Calculated properties

We ran B2GP-PLYP-D3(BJ)//ωB97X-D3(BJ) on vapor-phase InCl2(NC4H8) splitting into neutral InCl2 and NC4H8 fragments (ligand: pyrrolidino) (remark: not checked against measurements) and found that its bond dissociation energy (BDE) at 0 K is 2.38 eV. We ran PBE0-D3(BJ)//ωB97X-D3(BJ) on the gas-phase dissociation Ru(allyl)Br(CO)3 → Ru(allyl)Br(CO)2 + CO (remark: not checked against measurements) and found that its bond dissociation energy (BDE) at 0 K is 1.58 eV. We ran PBE0-D3(BJ)//ωB97X-D3(BJ) on the gas-phase dissociation WO2(NEtMe)2 → WO(NEtMe)2 + O (remark: not checked against measurements) and found that its bond dissociation energy (BDE) at 0 K is 7.15 eV. When vapor-phase AlH(OH)2 splitting into neutral AlH(OH) and OH fragments is calculated with B2GP-PLYP-D3(BJ)//ωB97X-D3(BJ) (remark: not checked against measurements), the bond dissociation energy (BDE) at 0 K is 5.52 eV. We ran B2GP-PLYP-D3(BJ)//ωB97X-D3(BJ) on SrF2 → SrF + F (gas phase) (remark: not checked against measurements) and found that its bond dissociation energy (BDE) at 0 K is 5.83 eV. We ran r2SCAN-D4//ωB97X-D3(BJ) on the gas-phase dissociation GaEt3 → GaEt2 + C2H5 (remark: not checked against measurements) and found that its bond dissociation energy (BDE) at 0 K is 2.71 eV. When the gas-phase dissociation WCl5(SMe) → WCl4(SMe) + Cl is calculated with PBE0-D3(BJ)//ωB97X-D3(BJ) (remark: not checked against measurements), the bond dissociation energy (BDE) at 0 K is 1.90 eV. We ran CCSD(T)//ωB97X-D3(BJ) on the gas-phase dissociation SiMe2 → SiMe + CH3 (remark: not checked against measurements) and found that its bond dissociation energy (BDE) at 0 K is 3.13 eV.